Calculated properties

β-Ga2O3, Ga-site Ti adjacent to Ga-site In | DFT-HSE06 (remark: shallow levels aren't counted) | most positive stable charge state: 1 e | min. stable charge state: 0 e
huntite (C4CaMg3O12), hole self-trapping | DFT-r2SCAN | stabilisation energy of the self-trapped state: 1.09 eV | level position above the VBM: 2.35 eV | structural distortion energy ΔE_dist: 1.26 eV | hopping activation energy Ea: 0.53 eV